Simulation summary

We ran harmonic transition-state theory on r2SCAN+rVV10//rev-vdW-DF2 on the reaction Ir(C2H4)2(Cp)* → Ir(C2H4)2* + (Cp)* on Ir(211) precovered with 1.6 (Cp) per nm² (simulation cell of 1.82 nm² in the surface plane) (remark: the same calculation in rev-vdW-DF2 missed its lab check on clean surfaces' barriers; the barrier may be too high, as the path starts above the reactants' lowest state; the saddle has no imaginary mode on a rigid slab; may be too fast, as any rise to the separated fragments isn't counted) and found that its log10 of the reactive sticking coefficient at 300 °C, neglecting site blocking by the layer is 0.0. We ran LDA on wurtzite ZnO with 8.33% Na on the cation sublattice compensated by V_O on 4.17% of O sites (zero stress, single Zn₄₄Na₄O₄₆ SQS, homogeneous polarization switching via the nonpolar h-BN-like phase) (remark: the same calculation in r2SCAN+rVV10 missed its lab check; real films switch at far lower fields) and found that its theoretical intrinsic coercivity from the steepest slope of the polarization-reversal path, forward is 17.8 MV/cm and its intrinsic coercive field from the maximum slope of the switching path, backward is 18.1 MV/cm. When H interstitial in amorphous Sn-Zn-O (Sn:Zn = 1:2) (number of atoms: 154, sample index: 3, Fermi level: CBM, reference: ½H₂) is calculated with DD-PBE0 (remark: a learned potential made the glass; not checked against measurements; includes a lasting rearrangement of the glass), the defect formation energy at the lowest-energy site (q = -1, OH beside two trapped electrons) is -0.88 eV. When the etch step CF3I(g) → CF3 (on 1 Ga) + I (on 1 Ga), where the CF3 is held only through its F, with no bond from its C to the surface (CF3I breaking its C-I bond) on clean GaN(10-10) surface (periodic slab with a lateral area of 0.99 nm²) is calculated with transition-state theory on RPBE//r2SCAN+rVV10 (remark: not checked against measurements), the log10 reaction rate (s⁻¹ per free site, from gas, 1 Torr, 250 °C) is -8.2, the log10 reaction rate (s⁻¹ per free site, from gas, 1 Torr, 600 °C) is -3.7, the log10 of the rate constant in s⁻¹ for passage from the adsorbed state through the TS at 25 °C is -9.0, the log10 of the rate constant in s⁻¹ for passage from the adsorbed state through the TS at 250 °C is 0.7 and the log10 of the rate constant in s⁻¹ for passage from the adsorbed state through the TS at 600 °C is 5.9.